hexagonal Ga1 La3 Mg3 Tl2 [P-6, hexagonal] was studied in WC (remark: doubtful: it includes the strain energy of another functional's geometry), where its mixing enthalpy with respect to P-62m MgLaTl and P-62m MgLaGa equals -1.268 meV atom⁻¹.